Compound, Case, Method, Remark, Result
amorphous InGaZnO4 of low density (5.24 g/cm³), "Zn atom (with a share of the trapped electrons; neighbours O at 1.92, 1.95 and 2.41 Å; nearest metal Ga at 2.57 Å; 1.67 Å from the defect) at an O vacancy (charge 0; the missing O was bonded to 1 In, 2 Ga and 1 Zn; nearest metals Zn at 1.7 Å, Ga at 1.8 Å, Ga at 1.9 Å, In at 2.5 Å and Zn at 3.7 Å)", HSE06 on r2SCAN geometries, such values missed their lab check; a learned potential made the glass, ⁶⁷Zn quadrupolar coupling constant C_Q 38.4 MHz; quadrupole asymmetry parameter η 0.22
"the gas-phase dissociative ionization e⁻ + 1,4-C6H4(NH2)2 → C6H6N⁺ (SMILES Nc1cc[c]cc1) + NH2 + 2 e⁻", "parent molecule: 1,4-diaminobenzene", B2GP-PLYP-D3(BJ)//ωB97X-D3(BJ), this method's mean absolute error is over its lab check's limit, thermodynamic energy threshold E_thr at 0 K 12.04 eV